Calculated properties

isolated neutral K–Os diatomic system, osmium projectile, potassium target at rest, energies in the laboratory system, classical scattering by the repulsive branch of the lowest state identified
functional: scalar-relativistic r2SCAN
remark: not checked against measurements
elastic stopping cross section at 587 eV: 693 eV Å²
elastic stopping cross section at 1760 eV: 1310 eV Å²
elastic stopping cross section at 5865 eV: 2430 eV Å²
elastic stopping cross section at 17596 eV: 3790 eV Å²

amorphous InGaZnO_x (In/Ga/Zn molar ratio 3/2/1), H atom (neighbours In at 1.93 Å (which has 5 O), In at 1.97 Å (5 O); nearest O at 2.66 and 2.67 Å) at an O vacancy holding one H (charge +1; as H on metal; the missing O was bonded to 2 In and 2 Ga; nearest metals Ga at 2.1 Å, In at 2.2 Å, In at 2.2 Å, Ga at 2.4 Å and In at 3.5 Å)
functional: HSE06 on r2SCAN geometries
remark: such values missed their lab check, which had only other elements; a learned potential made the glass; the sign means little, as η is near 1
quadrupolar coupling C_Q(²H): 0.032 MHz
electric field gradient asymmetry parameter: 0.87

TiAl (P4/mmm), free-standing 0.47 nm diameter [110] nanowire, indices of the four-atom cell, 3 atoms per repeat, as Al2Ti
functional: r²SCAN
remark: the relaxation wasn't fully converged; magnetic here, unlike the bulk, perhaps spuriously; another spin state competes
max. site magnetic moment: 1.41 μ_B
minimum local magnetic moment (negative if antiparallel to the largest): 0.02 μ_B
sum of local magnetic moments per 3-atom cell: 1.45 μ_B

isolated neutral Ca–W diatomic system, lowest-energy state found, ratio of the interatomic potential to the unscreened nuclear repulsion
functional: scalar-relativistic r2SCAN
remark: not checked against measurements; lacks spin-orbit coupling, which matters here
screening function at r = 1.6 Å: 0.000682
screening function at r = 1.8 Å: 0.000296
screening function at r = 2 Å: 0.000128
screening function at r = 2.2 Å: 2.81e-05
screening function at r = 2.4 Å: -3.32e-05
screening function at r = 2.6 Å: -0.000105

amorphous InGaZnO_x (In/Ga/Zn molar ratio 1/1/2), O atom (bonded to 1 In, 1 Ga and 2 Zn; 4.00 Å from the defect) at an O vacancy (charge +2; the missing O was bonded to 2 In and 2 Zn; nearest metals Zn at 2.1 Å, In at 2.1 Å, In at 2.5 Å, Zn at 2.7 Å and Zn at 3.3 Å)
functional: r²SCAN
remark: such values missed their lab check; a learned potential made the glass
¹⁷O quadrupole coupling constant (C_Q): 3.27 MHz
electric field gradient asymmetry parameter: 0.32

near-interface oxygen vacancy in a-ZrO2/a-SiO2, 3-coordinated site (all Zr) in amorphous ZrO2, 2.7 Å away from interface 1
functional: HISS
remark: one site in one model; the glass itself may hold the carrier; includes a wider rearrangement of the stack; not converged with the cell's size; the same calculation in HSE06 missed its lab check
Et − Ev (+1/0), a-ZrO2: 5.43 eV

Si dangling bond (backed by three C) with added NH2 near the interface of SiO2 on the polar faces of 4H-SiC, Si-face (0001) 4H-SiC under study at interface 1 with SiO2, defect depth 0.8 Å in the 4H-SiC
functional: r²SCAN
remark: one site in one model; the passivant also bonds to other atoms; this method missed its lab check
N–H separation at charge state 0: 1.014 Å
ν̃_harm(N-H), charge state 0: 3516 cm⁻¹
anharmonic ν(N-H), q = 0: 3372 cm⁻¹
harmonic vibrational frequency of the N-D stretch, charge 0: 2569 cm⁻¹
anharmonic N-D stretch wavenumber at charge state 0: 2492 cm⁻¹

amorphous Si3N4 with 4.3 NH2 and 4.3 NH per 100 Å² of surface, reaction N-[C4H8O]* + Hf(NMe2)4 → N-Hf(NMe2)3* + [C4H8O]NMe2* (Hf(NMe2)4 = tetrakis(dimethylamido)hafnium) at a full inhibitor layer of butanal (bound by butanal → C4H8O*; 0.9 per nm²), 1.16 nm² surface unit cell, gas-phase pressure of 10 Pa
functional: transition-state theory on optB88-vdW//r2SCAN+rVV10
remark: not checked against measurements; its edge-sharing tetrahedra may be unusually reactive; one patch of a glass that a learned potential made; the product can fall back, so it assumes a further step that takes 1 s; the slab has a lower form; with estimated vibrations
log10 of the net turnover frequency in s⁻¹ at 150 °C, neglecting competing reactions: -18.5
log10 of the net turnover frequency in s⁻¹ at 250 °C, neglecting competing reactions: -16.5
log10 of the net turnover frequency in s⁻¹ at 350 °C, neglecting competing reactions: -16.4

gas-phase reaction Ti(NMe2)3(OSiMe3) → Ti(NMe2)3 + OSiMe3
functional: PBE0-D3(BJ)
remark: not checked against measurements
bond dissociation enthalpy at 298 K: 501.5 kJ mol⁻¹
ΔrS(298 K, 1 bar): 181 J/(mol K)

Sc-doped antipolar orthorhombic Pbca Hf0.5Zr0.5O2 with 6.25% Sc on the cation sites and 1.56% charge-compensating O vacancies on the O sites, in-plane lattice fixed to the polar phase's (001) plane at -1% biaxial strain, most stable orientation of this phase, one Hf15Zr15Sc2O63 special quasirandom structure
functional: HSE06 on r2SCAN+rVV10 geometries
remark: not checked against measurements
total energy difference with respect to the Pca2_1 ferroelectric film: -14.1 meV per formula unit

an extra Sn atom in amorphous Ta75Si25, relaxed from the largest voids, mean over sites
functional: RPBE on r2SCAN geometries
remark: the same calculation in r2SCAN missed its lab check; a learned potential made the glass; single hops understate the barrier to diffusion
minimum migration energy for one hop: 1.33 eV
solution energy at the saddle point of the lowest-barrier hop, relative to bulk Sn: 3.43 eV

adsorbed H2O on Ir(211)
functional: optB88-vdW//rev-vdW-DF2
remark: the same calculation in rev-vdW-DF2 missed its lab check
binding energy to the surface (negative if bound): -0.71 eV

Cu3Au-type PdCu3
functional: RPBE
lattice parameter along the a axis: 3.761 Å
observed: a = 3.7 Å (L1_2 (AuCu3 type), composition approximate)

gas-phase reaction GeCl3(NiPr2) → GeCl3 + NiPr2
functional: a collision-limit estimate on PBE0-D3(BJ)
remark: not checked against measurements
log₁₀ of the upper-bound high-pressure-limit rate coefficient in s⁻¹ at 200 °C: -10.6
log₁₀ of the upper-bound high-pressure-limit rate coefficient in s⁻¹ at 300 °C: -5.2
log₁₀ of the upper-bound high-pressure-limit rate coefficient in s⁻¹ at 400 °C: -1.4

CHNC(CH3)NC + O → CNC(CH3)NC + OH reaction with all species adsorbed on Rh(111)
functional: harmonic transition-state theory on optB88-vdW//rev-vdW-DF2
remark: the same calculation in rev-vdW-DF2 missed its lab check on barriers
log10 of the site-normalized forward rate constant in s⁻¹ at unit coverages, 200 °C: -1.5
log10 of the site-normalized forward rate constant in s⁻¹ at unit coverages, 300 °C: 1.2
log10 of the site-normalized forward rate constant in s⁻¹ at unit coverages, 400 °C: 3.1
log₁₀(k_−1/s⁻¹), reverse step, per site with θ = 1 for each reacting adsorbate, T = 300 °C: -0.4

gaseous 1,3-cyclohexadiene (chd), C atom (bonded to H and 2 C; C-C 1.34 to 1.46 Å; one of 2 alike), isolated-molecule calculation
functional: r2SCAN on r2SCAN+rVV10 geometries
Bader charge on C in the ground state: 0.13 e
QTAIM charge of C in the presence of the core hole, including the hole's charge: -1.24 e

H-passivated Si(100)-2×1 surface with H–Si–Si–H dimers, ordered monolayer of the alkene C6H12 (Si-H* + R-CH=CH2 → Si-CH2CH2R*, R = butyl), molecular coverage 3.38 nm⁻², 2 per periodic cell
functional: rev-vdW-DF2
number of gauche defects in the chains: 0 per cell
mean number of adsorbate–substrate bonds: 1 per molecule
average adsorbate–substrate bond length d(C–Si): 1.91 Å

the fourth intermediate in the aqueous cleavage of the Si-N bond of Si(NH2)3-NHSiH3 (a cluster model of silicon nitride) by two HF, 3 further explicit waters, etchant at 1 mol/L, its parts already together, associative path; at this point: adduct
functional: ωB97M-V/SMD//B3LYP-D4
Wiberg bond index (WBI) for the Si-N bond to the departing group: 0.47
intrinsic atomic orbital partial charge on the central silicon atom: 1.81 e
partial charge on the leaving nitrogen from intrinsic atomic orbital analysis: -0.97 e

amorphous Al2O3 with 7.2×10¹⁴ OH/cm², reaction C6H6O3P* + H* → C6H6 + HO3P* at a full inhibitor layer of phenylphosphonic acid (bound by PhPO3H2 + OH* → PC6H6O3* + H2O; 3.6 per nm²), 1.11 nm² supercell
functional: ωB97M-V//r2SCAN+rVV10
remark: r2SCAN+rVV10 missed its lab check on layers' densities and losses; one patch of a glass that a learned potential made; the slab has a lower form
ΔEr (products adsorbed on the surface): -0.35 eV
reaction energy to the separated products: 0.25 eV
by-product desorption energy: 0.60 eV

amorphous InGaZnO4 of low density (5.24 g/cm³), nearest metal to an H on metal at an O vacancy holding one H (charge -1; with two electrons trapped on metals)
functional: LAK on r2SCAN geometries
remark: such values missed their lab check; a learned potential made the glass; some sites may ionize in a larger cell; some sites include a lasting rearrangement of the glass; most sites are probably less stable than at charge +1
absolute ⁷¹Ga C_Q (mean of 15 sites where that metal is Ga): 17.6 MHz
minimum absolute ⁷¹Ga quadrupolar coupling constant C_Q among 15 sites where that atom is Ga: 8.8 MHz
maximum absolute ⁷¹Ga quadrupolar coupling constant C_Q among 15 sites where that atom is Ga: 30.6 MHz
1σ site-to-site scatter of the unsigned ⁷¹Ga quadrupole coupling C_Q (e²qQ/h) for 15 sites where the atom in question is Ga: 6.8 MHz
size of the quadrupole coupling C_Q of ⁷¹Ga (mean over the 12 sites where it's bonded to 3 O and 1 H): 18.5 MHz
size of the quadrupole coupling C_Q of ⁷¹Ga (mean over the 3 sites where it's bonded to 4 O and 1 H): 13.9 MHz

SiO2(101) (α-cristobalite, 4.9 single Si-OH/nm²), ordered monolayer of the silanetriol C6H7F9O3Si (O-H* + R-Si(OH)3 → O-Si(OH)2R* + H2O, R = 1H,1H,2H,2H-perfluorohexyl), molecular coverage 2.45 nm⁻², 1 per periodic cell
functional: BEEF-vdW on rev-vdW-DF2 geometries
remark: this kind of calculation missed its lab check; such changes were mostly too negative; the silanes aren't cross-linked
vacuum level shift ΔE_vac on coating, excluding band bending: 0.72 eV

perovskite cell of 4 SrTiO3 units with co-substitution of 1 Ti by Sc and 1 O by F, lowest-energy config. found, stress = 0, SG P1, pseudocubic a ≤ b ≤ c
functional: r2SCAN+rVV10
remark: not checked against measurements
unit-cell edge length a: 3.899 Å
unit cell parameter b: 3.949 Å
lattice constant c: 3.968 Å
cell volume per formula unit: 61.11 Å³
avg. ∠M–X–M (X = anion linking MX₆ octahedra): 167.9 degrees
largest cell-angle deviation Δθ_max from 90°: 0.1 degrees

Al1 Ni1 (Pm-3m), vacancy-assisted cobalt migration, on the Al sublattice, in a pair with one Al vacancy
functional: RPBE on r2SCAN geometries
remark: the same calculation in r2SCAN missed its lab check; an upper bound
activation energy of diffusion at a fixed vacancy concentration: 1.62 eV

the reaction SiCl2I2* → SiCl2I* + I* on Si-terminated C49-TiSi2(021) (axes a < c < b)
functional: harmonic transition-state theory on r2SCAN+rVV10//rev-vdW-DF2
remark: the same calculation in rev-vdW-DF2 missed its lab check on barriers
log10 of the rate constant of the forward reaction in s⁻¹ at 200 °C: 11.8
log10 of the rate constant of the forward reaction in s⁻¹ at 300 °C: 11.9
log10 of the rate constant of the forward reaction in s⁻¹ at 400 °C: 12.0
log₁₀ of the surface reaction probability per collision from the gas phase at 300 °C: -1.0